Computed values

orthorhombic NaAlSTe in Pmm2, orthorhombic, Te-site Sb, substitution level 1/8 / r2SCAN meta-GGA / net spin moment of the cell 1 μB / largest spin moment on one atom 0.284 μB
rhombohedral LiMnF3 in R-3, rhombohedral, Li-site Pb, substitution level 1/8 / DFT (PBEsol) (remark: doubtful: the cell isn't fully relaxed) / net spin moment of the cell 1 μB / largest spin moment on one atom 4.522 μB